{"formula": "monoclinic Na₂HfF₆", "sg": "P2₁/c", "xc": "DFT-r2SCAN", "E_form [eV atom⁻¹]": -3.66}